Computed values

We ran HSE on a C atom (bonded to 1 C at 1.63 Å and 3 Si at 1.91 to 1.95 Å; bonded to the added C; 3.6 Å into the 4H-SiC from the interface) at C on Si's site (charge 0; 2.3 Å into the 4H-SiC from the interface) in a stack of nitrided 4H-SiC(11-20)/SiO2 stack (remark: one small model of the interface) and found that its q_IAO(C) in the ground state is -0.76 e.
We ran ωB97M-V/C-PCM//B3LYP-D4 on the aqueous cleavage of the Sc-O bond of Sc(OH)2(H2O)-OSc(OH)2(H2O) (a cluster model of Sc2O3) by HF with H3O⁺ (3 further explicit waters, etchant at 1 mol/L, its parts already together, a path on which the metal first binds the new group) (remark: this method missed its lab check; the metal has fewer neighbors than in many solids, so may react far more easily than its film; the metal may hold too few waters; ωB97M-V's barriers on metals are below measured ones; forms with a further bridge, which can be much lower, were left out) and found that its Gibbs free energy barrier at 25 °C (largest rise from the reactants or any preceding minimum) is 48.0 kJ mol⁻¹ and its log10 of the Eyring rate constant per bond (s⁻¹) at 25 °C and 1 M preassociated etchant is 4.4.
We ran r2SCAN-D4/SMD//B3LYP-D4 on the aqueous oxidation of the Si-H bond of SiH2(GeH3)-H (a SiGe cluster model) by H2O2 with F⁻ (microsolvated by 3 additional waters, 1 M etchant with its components preassociated, oxidation via a stepwise route) (remark: this method missed its lab check) and found that its G(reactant complex) − G(separated reactants) at 25 °C is 25.7 kJ mol⁻¹, its ΔG_TS1 vs. isolated reactants (Si–O bond making plus 2 H transfers, T = 25 °C) is 64.2 kJ mol⁻¹, its ΔG(separated reactants → intermediate adduct) at 25 °C is 62.6 kJ mol⁻¹, its G_rel of TS2 (H–O formation + Si–H scission + O–O scission + H transfer, 25 °C, zero at isolated reactants) is 77.9 kJ mol⁻¹ and its ΔG of the product complex vs. separated reactants (25 °C) is -393.7 kJ mol⁻¹.
When the reaction Rh(EtCp)(chd)* → Rh(chd)* + (EtCp)* on Rh(111) precovered with 5.7 NH per nm² (1.57 nm² cell, chd: 1,3-cyclohexadiene) is calculated with RPBE//rev-vdW-DF2 (remark: DFT didn't follow the whole path; the reactant is unbound in this method, so this means little), the forward activation barrier from the adsorbed reactant is 2.66 eV.
We ran r2SCAN+rVV10 on the ligand transfer Cl* + H(Me2amd) → Me2amd* + HCl (Me2amd = N,N'-dimethylacetamidinate), which hands Me2amd to a top Hf atom (originally bonded to 4 O and 3 Cl) on Cl-terminated m-HfO2(-111) (9.2 Cl nm⁻²) (periodic surface cell, 1.31 nm² in area) (remark: this method missed its lab check on barriers; a far lower form of the product probably exists; a lower path may exist; a surface atom is also pulled from its site; includes the strain of a crowded layer; the saddle may be that of another motion) and found that its backward barrier from the adsorbed product state is 0.30 eV.
We ran PBEsol on HSE06 geometries on an Y-on-La substitution paired with an O-site vacancy in hexagonal La2O3 (charge +1, spin 1/2, on the O site with 6 La at a mean 2.73 Å, about Cs symmetry, nucleus: La with 6 O at 2.31 to 2.76 Å, 3.89 Å from the atom with the most spin, mean of 2 alike) (remark: the isotropic part lacks core polarization) and found that its isotropic hyperfine constant a_iso of ¹³⁹La is 135 MHz and its anisotropic HF constant b of ¹³⁹La (defined by A∥ = a + 2b) is 18.8 MHz.
When a single H adatom on Ag(110) is calculated with transition-state theory on PBEsol with r2SCAN+rVV10's prefactor (remark: the same calculation in r2SCAN+rVV10 missed its lab check on barriers; only a scale, as the barrier is under 3 kT), the hopping rate per path in the easiest direction at 250 °C is 8.5e+11 s⁻¹ and the hopping rate per path in the easiest direction at 400 °C is 1.6e+12 s⁻¹.
When the band of the O-C stretch of CH3 bonded to O (mixed with the Hf-O stretch of O bonded to C and Hf; the highest in wavenumber of 3 such; one mode per cell) at the reacting site after the step O-H* + Hf(OMe)4 → O-Hf(OMe)3* + MeOH on (101) surface of α-cristobalite SiO2 with 4.9 Q³ silanols/nm² (computational cell 1.6 nm² in area) is calculated with r2SCAN+rVV10 (remark: the product may have lower forms), the contribution of the assigned motion to the band is 77 %.
We ran r²SCAN on an In atom (neighbours O at 2.06, 2.07, 2.15, 2.17 and 2.62 Å; nearest metal Ga at 2.93 Å; 2.51 Å from the defect) at an O vacancy (charge +2; the missing O was bonded to 1 In, 1 Ga and 2 Zn; nearest metals Ga at 2.2 Å, Zn at 2.2 Å, Zn at 2.3 Å, In at 2.5 Å and Zn at 2.9 Å) in In-Ga-Zn oxide (amorphous, 1:3:6 metal atomic ratio) (remark: such values missed their lab check, which had only other elements; a learned potential made the glass) and found that its indium-115 quadrupolar coupling C_Q is -310 MHz and its quadrupole asymmetry parameter η is 0.08.
We ran r²SCAN on an O atom (of a hydroxyl; neighbours Zn at 2.02 Å (which has 4 O), Zn at 2.09 Å (4 O), In at 2.33 Å (6 O); H at 0.967 Å; 0.97 Å from the defect) at interstitial H (charge +1; as a hydroxyl; nearest metals Zn at 2.4 Å, Zn at 2.5 Å, Zn at 2.5 Å, In at 2.8 Å and Zn at 2.9 Å) in non-crystalline In-Zn oxide of metal composition In:Zn = 2:1 (remark: not checked against measurements; a learned potential made the glass; without the cell's charged background, about 0.2 eV higher per unit of positive charge; with the core hole its sign may differ) and found that its O 1s XPS binding energy shift (initial-state approximation) referenced to the mean of all O sites in the defect-free film is 1.11 eV and its initial-state ΔBE(O 1s) vs. the same atom without the defect is 1.92 eV.
We ran r2SCAN+rVV10 on the reaction CH3(g) + H* → CH4(g) (abstraction by a radical) at a surface Si atom on H-covered Si(111) (1.15 nm² cell) and found that its d(C–H) at the TS (bond formed) is 1.87 Å, its TS bond length of the Si–H bond that is cleaved is 1.55 Å and its νi(TS), lower bound is 237 cm^-1.
We ran rev-vdW-DF2 on Sc(N(CH3)2)2 adsorbed on Sc/Si-terminated ScSi(010) (axes c < a < b) and found that its total net Bader charge summed over the adsorbate atoms is -0.28 e, its ΔWF on adsorption, 1.16 nm² per adsorbate is -0.34 eV and its harmonic ν_max of the adsorbate is 2965 cm^-1.